Computed values

## tetragonal MgIn2S4 (I4_1/amd, No. 141), Na atom occupying a Mg lattice site, 1 in every 4 substituted
GGA-PBE results
remark: doubtful: the moment doesn't fit the electron count, so bands are partly filled on this k-mesh
M_tot per cell: 0.732 Bohr magnetons
highest spin magnetic moment among all atomic sites: 0.061 Bohr magnetons

## rock-salt ZnO (Fm-3m), (001) surface, 8.5 Å film
GGA-PBEsol results
E_vac − E_VBM: 5.19 eV
experimental value: ZnO (P63mc): ionisation energy = 7.3 eV (n-type, depends on adsorbed gases)

## CuAuSn, film with its surfaces parallel to the (001) planes, ≈13 Å thick, Sn → In substitution at the outermost Sn sites
PW91 results
DOS within ~0.2 eV of E_F: 0.453 states/eV per atom

## monoclinic ordered In0.4Ga0.6As (100) surface (C2, No. 5), 13.9 Å thin film
GGA-PBEsol results
EA: 3.90 eV